DFT results

With r2SCAN, we obtain for ordered Pd3Ga0.5Al0.5 (space group P4/mmm) an Im ε_inter at ħω = 0.5 eV of 53, an Im ε_inter at ħω = 0.75 eV of 28, an Im ε_inter at ħω = 1 eV of 23, an Im ε_inter at ħω = 1.25 eV of 26, an Im ε_inter at ħω = 1.5 eV of 24 and an Im ε_inter at ħω = 2 eV of 33.
With r2SCAN+rVV10, we obtain for Ba4ZnGa (space group P4/mmm) an Im ε_inter at ħω = 0.5 eV of 49, an Im ε_inter at ħω = 0.75 eV of 31, an Im ε_inter at ħω = 1 eV of 25, an Im ε_inter at ħω = 1.25 eV of 20, an Im ε_inter at ħω = 1.5 eV of 14 and an Im ε_inter at ħω = 2 eV of 11.
With r2SCAN, we obtain for CaFeSi (space group P4/nmm) an Im ε_inter at ħω = 0.5 eV of 8.8, an Im ε_inter at ħω = 0.75 eV of 16, an Im ε_inter at ħω = 1 eV of 21, an Im ε_inter at ħω = 1.25 eV of 25, an Im ε_inter at ħω = 1.5 eV of 25 and an Im ε_inter at ħω = 2 eV of 19.
Calculations on Zr2Pt4Zn3 (space group C2/m) with r2SCAN yield an Im ε_inter at ħω = 3 eV of 17 and an Im ε_inter at ħω = 5 eV of 11.
Calculations on YBi (space group P63/mmc) with r2SCAN+rVV10 yield an Im ε_inter at ħω = 3 eV of 12 and an Im ε_inter at ħω = 5 eV of 12.
With r2SCAN, we obtain for Y2Cu3Zn5 (space group P-4m2) an Im ε_inter at ħω = 0.5 eV of 117, an Im ε_inter at ħω = 0.75 eV of 68, an Im ε_inter at ħω = 1 eV of 34, an Im ε_inter at ħω = 1.25 eV of 20, an Im ε_inter at ħω = 1.5 eV of 13 and an Im ε_inter at ħω = 2 eV of 7.4.
Calculations on Ba6MgZn5 (space group Cmmm) with r2SCAN yield an Im ε_inter at ħω = 0.5 eV of 40, an Im ε_inter at ħω = 0.75 eV of 30, an Im ε_inter at ħω = 1 eV of 25, an Im ε_inter at ħω = 1.25 eV of 16, an Im ε_inter at ħω = 1.5 eV of 9.8 and an Im ε_inter at ħω = 2 eV of 13.
With r2SCAN, we obtain for LaCoZn2Ga (space group P4/mmm) an Im ε_inter at ħω = 0.5 eV of 20, an Im ε_inter at ħω = 0.75 eV of 15, an Im ε_inter at ħω = 1 eV of 13, an Im ε_inter at ħω = 1.25 eV of 16, an Im ε_inter at ħω = 1.5 eV of 22 and an Im ε_inter at ħω = 2 eV of 21.
Calculations on SrAgAlGe2 (space group I-4m2) with r2SCAN yield an Im ε_inter at ħω = 3 eV of 20 and an Im ε_inter at ħω = 5 eV of 6.6.
With r2SCAN, we obtain for rock-salt YAs (space group Fm-3m) an Im ε_inter at ħω = 0.5 eV of 0.78, an Im ε_inter at ħω = 0.75 eV of 0.20, an Im ε_inter at ħω = 1 eV of 5.0, an Im ε_inter at ħω = 1.25 eV of 9.9, an Im ε_inter at ħω = 1.5 eV of 13 and an Im ε_inter at ħω = 2 eV of 10.
Calculations on Y3Mg3Au2Zn (space group P-62m) with r2SCAN yield an Im ε_inter at ħω = 0.5 eV of 68, an Im ε_inter at ħω = 0.75 eV of 44, an Im ε_inter at ħω = 1 eV of 29, an Im ε_inter at ħω = 1.25 eV of 29, an Im ε_inter at ħω = 1.5 eV of 25 and an Im ε_inter at ħω = 2 eV of 18.
With r2SCAN, we obtain for Pd9Ga2Sb (space group P4/mmm) an Im ε_inter at ħω = 0.5 eV of 37, an Im ε_inter at ħω = 0.75 eV of 41, an Im ε_inter at ħω = 1 eV of 38, an Im ε_inter at ħω = 1.25 eV of 42, an Im ε_inter at ħω = 1.5 eV of 49 and an Im ε_inter at ħω = 2 eV of 30.
Calculations on Pd5PtAu2 (space group Pbam) with r2SCAN yield an Im ε_inter at ħω = 3 eV of 9.0 and an Im ε_inter at ħω = 5 eV of 4.7.
With r2SCAN+rVV10, we obtain for AuGaTe2 (space group Ibam) an Im ε_inter at ħω = 0.5 eV of 0.73, an Im ε_inter at ħω = 0.75 eV of 0.54, an Im ε_inter at ħω = 1 eV of 0.49, an Im ε_inter at ħω = 1.25 eV of 0.54, an Im ε_inter at ħω = 1.5 eV of 1.2 and an Im ε_inter at ħω = 2 eV of 5.3.
With r2SCAN, we obtain for Sr2LaGa4 (space group Immm) an Im ε_inter at ħω = 0.5 eV of 19, an Im ε_inter at ħω = 0.75 eV of 20, an Im ε_inter at ħω = 1 eV of 21, an Im ε_inter at ħω = 1.25 eV of 19, an Im ε_inter at ħω = 1.5 eV of 21 and an Im ε_inter at ħω = 2 eV of 16.
Calculations on ordered Ba0.2Ca0.8Zn (space group P4/mmm) with r2SCAN yield an Im ε_inter at ħω = 3 eV of 5.4 and an Im ε_inter at ħω = 5 eV of 3.6.
Calculations on Sc2Ni6C (space group P4/mmm) with r2SCAN yield an Im ε_inter at ħω = 3 eV of 14 and an Im ε_inter at ħω = 5 eV of 8.9.
With r2SCAN, we obtain for MgHf4Rh5 (space group P4/mmm) an Im ε_inter at ħω = 0.5 eV of 69, an Im ε_inter at ħω = 0.75 eV of 41, an Im ε_inter at ħω = 1 eV of 29, an Im ε_inter at ħω = 1.25 eV of 19, an Im ε_inter at ħω = 1.5 eV of 18 and an Im ε_inter at ħω = 2 eV of 10.
With r2SCAN+rVV10, we obtain for La2AgSe (space group Cmcm) an Im ε_inter at ħω = 0.5 eV of 67, an Im ε_inter at ħω = 0.75 eV of 38, an Im ε_inter at ħω = 1 eV of 24, an Im ε_inter at ħω = 1.25 eV of 17, an Im ε_inter at ħω = 1.5 eV of 11 and an Im ε_inter at ħω = 2 eV of 6.3.
With r2SCAN, we obtain for CaAl3 (space group P63/mmc) an Im ε_inter at ħω = 0.5 eV of 154, an Im ε_inter at ħω = 0.75 eV of 76, an Im ε_inter at ħω = 1 eV of 55, an Im ε_inter at ħω = 1.25 eV of 36, an Im ε_inter at ħω = 1.5 eV of 28 and an Im ε_inter at ħω = 2 eV of 23.
With r2SCAN+rVV10, we obtain for YGaBr (space group P-3m1) an Im ε_inter at ħω = 3 eV of 7.2 and an Im ε_inter at ħω = 5 eV of 5.7.
With r2SCAN, we obtain for Hf4SnC2P (space group P-6m2) an Im ε_inter at ħω = 0.5 eV of 29, an Im ε_inter at ħω = 0.75 eV of 34, an Im ε_inter at ħω = 1 eV of 22, an Im ε_inter at ħω = 1.25 eV of 22, an Im ε_inter at ħω = 1.5 eV of 27 and an Im ε_inter at ħω = 2 eV of 20.
With r2SCAN, we obtain for GaSiP3 (space group Pnma) an Im ε_inter at ħω = 0.5 eV of 0.02, an Im ε_inter at ħω = 0.75 eV of 0.01, an Im ε_inter at ħω = 1 eV of 0.30, an Im ε_inter at ħω = 1.25 eV of 1.3, an Im ε_inter at ħω = 1.5 eV of 3.9 and an Im ε_inter at ħω = 2 eV of 7.7.
Calculations on BaCa2MgAu4 (space group R-3m) with r2SCAN yield an Im ε_inter at ħω = 3 eV of 6.5 and an Im ε_inter at ħω = 5 eV of 4.6.